Simulation summary

We ran OFR2 on ScNbPt2Sn2 (space group Pmn21) (remark: doubtful: it includes the strain energy of another functional's geometry) and found that its heat of formation is -0.90 eV atom⁻¹.
When Cu₅Pt₄Ni₂W (space group Cm) is calculated with DFT (PBEsol), the density of states within about 0.4 eV of the Fermi energy is 0.559 states/eV per atom and the mixing energy relative to WPt₆Cu₅ and WNi₆Cu₅ in the Cmmm structure is -6.409 meV atom⁻¹.
We ran DFT (PBEsol) on a thin film exposing the (11-20) face of ZnCu₂PdY₄ (≈7-Å-thick layer, film plane {110} in the underlying cubic frame, outermost Cu exchanged for Au) and found that its density of states within about 0.2 eV of the Fermi energy is 0.847 states/eV per atom.
We ran DFT (PBEsol) on the (010) surface plane of V₃C (space group Cmcm) (film thickness 12.6 Å) and found that its density of states within about 0.2 eV of the Fermi energy is 0.891 states/eV per atom.
When Y2IrNi (space group Amm2) is calculated with MACE-MPA-0 (machine-learned potential), the K_0 is 93 GPa.
When a thin film exposing the (10-10) face of HfNbCSn (film thickness ~8 Å) is calculated with r2SCAN meta-GGA, the E_vac − E_F is 3.86 eV.
We ran TM on Lu incorporated on the Hf sublattice (LuHf) in ordered Hf₀.₅Ti₀.₅F₃ (space group Fm-3m) (on 1 of 4 sublattice sites) and found that its density of states within about 0.4 eV of the Fermi energy is 0.379 states/eV per atom, its spin polarization near E_F is 98.89 %, its total spin magnetic moment of the cell is 6.999 μB and its maximum local spin moment is 1.548 μB.
When Au incorporated on the In sublattice (AuIn) in InCuAgMg (space group F-43m) (on 1 of 8 sublattice sites) is calculated with r2SCAN meta-GGA (remark: doubtful), the energy of substitution is -0.47 eV.
We ran r2SCAN meta-GGA on FeMgO₂ (space group P4/mmm) and found that its volumetric mass density is 4.875 g cm⁻³, its average nearest-neighbor distance ⟨d_NN⟩ is 2.110 Å, its average distance from Fe to its 6 nearest neighbors is 2.122 Å and its average distance from Mg to its 6 nearest neighbors is 2.122 Å.
We ran HSE06 hybrid DFT on ordered Mg₁.₅Zn₀.₅Pt₃Si (space group R3m) (remark: doubtful: it includes the strain energy of another functional's geometry) and found that its heat of formation is -0.88 eV atom⁻¹.
When a neutral missing Al atom (VAl) (site 4 of 4) in ordered AlAs₀.₂₅Sb₀.₇₅ (space group P3m1) (relative to the pure elements, supercell of 72 atoms) is calculated with DFT (PBEsol) (remark: doubtful), the formation energy is 1.95 eV.
We ran DFT (PBEsol) on neutral H at an interstitial site (Hᵢ) in AlIn₂Hf₉ (space group P4/mmm) (relative to the pure elements, supercell of 24 atoms) and found that its formation energy is -0.71 eV.
When the (11-20) surface plane of InScSe₂ (space group R-3m) (film thickness 7.7 Å) is calculated with DFT-LDA, the computed minimum vertical band gap is 1.263 eV.
When the (11-20) surface plane of NbCaB₄ (space group P6/mmm) (film thickness 6.2 Å) is calculated with r2SCAN meta-GGA, the density of states within about 0.2 eV of the Fermi energy is 0.459 states/eV per atom.
When In incorporated on the Ir sublattice (InIr) in Zn₃AuRhIrZr₃ (space group P3) (on 1 of 6 sublattice sites) is calculated with r2SCAN meta-GGA, the unit-cell parameter a is 7.307 Å, the unit-cell parameter c is 3.392 Å, the average bond length at the dopant site (9 nearest neighbors) is 2.883 Å and the relative change in mean atomic volume is 0.913 %.
When a neutral native Nb interstitial (Nbᵢ) in NbTaO₅ (space group P2/m) (cell size N_atoms = 28) is calculated with DD-RSH-CAM (remark: doubtful: the moment doesn't fit the electron count, so bands are partly filled on this k-mesh), the computed max. energy gap near E_F is 1.615 eV, the computed energy gap between occupied and unoccupied states is 0.000 eV, the total spin magnetic moment of the cell is 0.750 μB and the maximum local spin moment is 0.728 μB.